First-principles data

| crystal | symmetry | case | functional | remark | defect formation energy [eV] |
|---|---|---|---|---|---|
| SmTl | Pm-3m | neutral Sm vacancy, Sm-rich environment, 32 atoms per supercell | PBEsol | - | 1.69 |
| Br6CdMn2 | - | neutral Br vacancy in a sheet, 36-site supercell, all Δμ = 0 relative to the elemental phases | MACE-MPA-0 (machine-learned potential) | - | 2.11 |
| AlMoV4 | P4/mmm | neutral vanadium-on-Al antisite, 24-site supercell, all Δμ = 0 relative to the elemental phases | PBEsol | - | 0.50 |
| Ga4Pd6Y | P-6m2 | neutral Ga vacancy (9-fold site), 33-site supercell, all Δμ = 0 relative to the elemental phases | HSE06 | doubtful: it includes the strain energy of another functional's geometry | 2.40 |
| Mg3ZnSn2O8 | Imm2 | neutral Zn-on-Sn antisite, 28-atom cell, from the pure elements | HSE06 | doubtful: it includes the strain energy of another functional's geometry | 5.41 |
| MgPd9Ta2 | P4/mmm | neutral Ta-on-Pd antisite (site 3 of 4), 24-site supercell, all Δμ = 0 relative to the elemental phases | MS-PBEl | doubtful: it includes the strain energy of another functional's geometry | 1.11 |
| B3Ga2N5 | Cm | neutral N vacancy (site 2 of 5), 30-site supercell, all Δμ = 0 relative to the elemental phases | optB86b-vdW | doubtful: it includes the strain energy of another functional's geometry | 2.90 |
| AlAsIn7P7 | Pm | neutral P vacancy (site 2 of 7), 32-site supercell, all Δμ = 0 relative to the elemental phases | HSE06 | doubtful: it includes the strain energy of another functional's geometry | 2.66 |
| Mo5NbP7Ta | P3m1 | neutral interstitial P, 42-site supercell, all Δμ = 0 relative to the elemental phases | HSE06 | doubtful: it includes the strain energy of another functional's geometry | 4.63 |
| Sn4Ge3Si3 | Cm | neutral Sn vacancy (next to 4 Ge), 30-atom cell, from the pure elements | HSE06 | doubtful: it includes the strain energy of another functional's geometry | 0.55 |
| BiInO4 | P2/c | neutral O vacancy (next to 2 Bi and 1 In), 24-site supercell, all Δμ = 0 relative to the elemental phases | rMS-RPBEl | doubtful: it includes the strain energy of another functional's geometry | 1.46 |
| Al4AsGa3P6 | R3m | neutral Al vacancy (site 4 of 4), 42-site supercell, all Δμ = 0 relative to the elemental phases | optPBE-vdW | doubtful: it includes the strain energy of another functional's geometry | 5.03 |
| MgZn3S2Se2 | P3m1 | neutral Zn interstitial, 64-atom cell, from the pure elements | SOGGA | doubtful: it includes the strain energy of another functional's geometry | 2.34 |
| AuI | C2/m | neutral Au vacancy (site 2 of 2), 32-atom cell, I-rich | rVV10 | - | -0.44 |
| Al4La2NiPt3 | P-4m2 | neutral interstitial Pt, 30-site supercell, all Δμ = 0 relative to the elemental phases | r2SCAN | - | -0.95 |
| IrNi8 | I4/mmm | neutral H interstitial, 27-atom cell, Ni-rich | PET-OMat-S (machine-learned potential) | - | 0.19 |
| SnGeSi2O8 | P2 | neutral Si vacancy (site 2 of 2), 24-atom cell, from the pure elements | MACE-MPA-0 (machine-learned potential) | - | 12.72 |
| RhSc6Te2 | P31m | neutral Sc-on-Te antisite, 27-site supercell, all Δμ = 0 relative to the elemental phases | r2SCAN | - | 3.49 |
| La3LiO12Ti4 | Cm | neutral O vacancy (site 8 of 8), 40-site supercell, all Δμ = 0 relative to the elemental phases | r2SCAN | - | 6.66 |
| AgIn2Sn2 | I4mm | neutral In vacancy (next to 4 Ag, 4 In and 4 Sn), 25-site supercell, all Δμ = 0 relative to the elemental phases | r2SCAN | - | 0.19 |
| InIrO4 | P2/c | neutral Ir vacancy, 24-site supercell, all Δμ = 0 relative to the elemental phases | r2SCAN | doubtful | 6.62 |
| B2GaTa5 | Fmmm | neutral Ga-on-Ta antisite (3-fold site), 32-site supercell, all Δμ = 0 relative to the elemental phases | HSE06 | doubtful: it includes the strain energy of another functional's geometry | 2.58 |
| GaMn4Ta | F-43m | neutral Ga vacancy, 24-site supercell, all Δμ = 0 relative to the elemental phases | LDA | doubtful: it includes the strain energy of another functional's geometry | 3.44 |
| Al3MnV12 | Pmmm | neutral vanadium vacancy (site 2 of 5), 32-site supercell, all Δμ = 0 relative to the elemental phases | LDA | doubtful: it includes the strain energy of another functional's geometry | 2.44 |